{"formula": "Co2Rh3Pt4", "sg": "C2/m", "xc": "DFT-r2SCAN", "states at Fermi level with spin-orbit coupling [per eV per atom]": 0.94, "cohesive energy with spin-orbit coupling [eV/atom]": 5.13}
{"formula": "monoclinic Ba2CaSn2Sb4", "sg": "#12", "xc": "r2SCAN+rVV10", "states at Fermi level with spin-orbit coupling [per eV per atom]": 0.31}
{"formula": "orthorhombic Ta5Nb2W", "sg": "#55", "xc": "DFT-r2SCAN", "states at Fermi level with spin-orbit coupling [per eV per atom]": 0.98, "cohesive energy with spin-orbit coupling [eV/atom]": 7.21}
{"formula": "trigonal Rh5Te8", "sg": "#164", "xc": "DFT-r2SCAN", "states at Fermi level with spin-orbit coupling [per eV per atom]": 0.67}
{"formula": "rhombohedral PtCu2Sn4", "sg": "#166", "xc": "DFT-r2SCAN", "states at Fermi level with spin-orbit coupling [per eV per atom]": 0.35}
{"formula": "orthorhombic Ba2AuNpS5", "sg": "#36", "xc": "r2SCAN+rVV10", "states at Fermi level with spin-orbit coupling [per eV per atom]": 0.41}
{"formula": "hexagonal Sc2Co3Sn", "sg": "#194", "xc": "DFT-r2SCAN", "states at Fermi level with spin-orbit coupling [per eV per atom]": 0.53}
{"formula": "orthorhombic KSrReH9", "sg": "#62", "xc": "DFT-r2SCAN", "states at Fermi level with spin-orbit coupling [per eV per atom]": 0.12}